Computed values

## WC (space group P-6m2), dissolved Ge, rich limits set by the pure elements or spontaneous vacancies, ignoring other compounds
PBEsol on r2SCAN geometries results
remark: the same calculation in r2SCAN missed its lab check
equilibrium activation energy for diffusion by the W vacancy mechanism, relative to its most stable site (W-rich limit): 10.88 eV
activation energy for C-vacancy-mediated diffusion at equilibrium under W-rich conditions, referenced to the most stable site: 5.49 eV
activation energy for W-vacancy-mediated diffusion at equilibrium under C-rich conditions, referenced to the most stable site: 9.40 eV
equilibrium activation energy for diffusion by the C vacancy mechanism, relative to its most stable site (C-rich limit): 5.98 eV

## tungsten hemicarbide (W2C) (space group No. 162), iridium impurity atoms dissolved, rich limits set by the pure elements or spontaneous vacancies, ignoring other compounds
PBEsol on r2SCAN geometries results
remark: the same calculation in r2SCAN missed its lab check
equilibrium activation energy for diffusion by the W vacancy mechanism, relative to its most stable site (W-rich limit): 4.35 eV
activation energy for W-vacancy-mediated diffusion at equilibrium under C-rich conditions, referenced to the most stable site: 4.25 eV